Simulation summary

r²SCAN+rVV10 run on YMnAlS₄ (yttrium manganese aluminum sulfide) in #74, substitutional Ga impurity at the Al site, 1 in every 4 substituted (remark: not the ground state) finished: total magnetization of the cell = 19.97 μB, maximum site-projected spin moment = 4.482 μB
GGA-PBEsol run on NiAu₄Cu₂ intermetallic in #139, neutral Ni monovacancy, 28 atoms/cell (remark: doubtful: the average over energy may be far from the value at the Fermi level itself, and can even change the other way) finished: average DOS within approximately ±0.4 eV of the Fermi level = 0.430 states/eV per atom
r²SCAN run on A15 Nb₃Rh finished: average DOS within approximately ±0.4 eV of the Fermi level = 0.822 states/eV per atom
mBEEF run on BaPdAgZn intermetallic, (112̄0)-cut slab, thickness ~9 Å, Au replacing the outermost Ag atoms finished: work function Φ = 3.28 eV
GGA-PBEsol run on Sc₃In₂GaN₆ (scandium indium gallium nitride) in #38, neutral N monovacancy (site 6 of 6), 24 atoms/cell finished: average outward movement of the atoms coordinating the defect site = 0.027 angstrom, largest displacement magnitude among host-lattice atoms = 0.177 angstrom
BEEF-vdW run on Sr₃VSi₂O₈ in #164, substitutional P impurity at the Si site, 1 in every 6 substituted finished: computed largest eigenvalue gap in the neighborhood of the Fermi level = 1.353 eV, computed ε(lowest unoccupied) − ε(highest occupied) = 0.000 eV
LDA run on Cs3KHf4Te8 in R3m (remark: doubtful: it includes the strain energy of another functional's geometry) finished: alloy formation enthalpy from the R3m parent compounds KHfTe₂ and CsHfTe₂ = 7.754 meV/atom
PBEsol+DMFT run on TiMoCo₆ intermetallic in #25 finished: computed energy gap = 0.00 eV
evGW@r²SCAN run on InNH₅OF₄ in #2, neutral H monovacancy (site 3 of 5), 24 atoms/cell finished: computed ε(lowest unoccupied) − ε(highest occupied) = 7.232 eV
r²SCAN run on lanthanum yttrium oxide (LaYO₃) in #148, (0001)-oriented surface, d_slab = 10.2 Å finished: valence band maximum below the vacuum level = 2.87 eV
HSE06 run on K₄Li₃AgSe₄ (potassium lithium silver selenide) in #121 (remark: doubtful: it includes the strain energy of another functional's geometry) finished: alloy formation enthalpy from the P4/nmm parent compounds KAgSe and KLiSe = -2.369 meV/atom
HISS run on A15 V₃Sn finished: average DOS within approximately ±0.4 eV of the Fermi level = 0.718 states/eV per atom